Simulation summary

We ran r2SCAN on P impurity at the bcc Mo Σ5 (310)[001] symmetric tilt GB (at interstitial sites, 3.19 atoms nm⁻² of solute) (remark: the solute changed the boundary's structure) and found that its d_min(P-Mo) is 2.42 angstrom, its P solute Bader net charge is -1.31 e and its segregation-induced normal expansion of the grain boundary, relative to the undecorated boundary is 0.31 angstrom.